Computed values

[PET-OMAD-S (machine-learned potential)] IrAl7 intermetallic (Pmmm): incompressibility = 106 GPa
[PBEsol] magnesium cadmium zinc telluride (Mg3Cd2ZnTe6) (P-4m2): incompressibility = 40 GPa
[PBEsol] Sr3BaAsGe3 (Pmm2): incompressibility = 38 GPa
[PBEsol] AgLaCaSeTe2 (Cmcm): incompressibility = 46 GPa
[PET-OMat-S (machine-learned potential)] CdTlAsSe (R3m): incompressibility = 40 GPa
[PBEsol] scandium palladium phosphide (ScPdP) (F-43m): incompressibility = 131 GPa
[r²SCAN] RhCu2 intermetallic (C2/m): incompressibility = 195 GPa
[PET-OMAD-S (machine-learned potential)] CuYIn intermetallic (P6_3/mmc): incompressibility = 73 GPa
[PBEsol] HfTaW4 intermetallic (Cmmm): incompressibility = 250 GPa
[PET-OMat-S (machine-learned potential)] MgYCu2 (P63/mmc): incompressibility = 67 GPa
[r²SCAN] francium silver gold sulfide (Fr2AgAu5S4) (P-1): incompressibility = 12 GPa
[PET-MAD-S 1.6 (machine-learned potential)] LaYAuZn intermetallic (F-43m): incompressibility = 63 GPa